formula  symmetry  theory  formation energy [eV/atom]  lab value
magnesium beryllium selenide MgBe2Se3  No. 36  HSE06  -1.07  -
cadmium zinc tin arsenide CdZnSn2As4  No. 82  HSE06+D3  -0.17  -
TbTiO3F  No. 12  r2SCAN  -3.76  -
Ag3ZnIn  P21/m  r2SCAN  -0.03  -
yttrium scandium antimonide YSc2Sb  No. 63  r2SCAN  -0.74  -
gallium aluminum arsenide Ga7AlAs8  No. 216  r2SCAN+rVV10  -0.46  -
LiSb4Te7  No. 164  optB86b-vdW  -0.21  -
niobium aluminum nitride Nb3Al2N  No. 213  r2SCAN  -0.80  -
MAX-phase Hf2AlC  -  PBEsol  -0.73  -
HgCl2  Pnma  rev-vdW-DF2  -0.73  formation enthalpy -224.3 kJ/mol (298.15 K)
Ca5Ga6O14  Cmc21  PBE0  -2.47  -
sodium copper iron oxide Na3Cu2FeO6  No. 12  r2SCAN+U  -1.31  -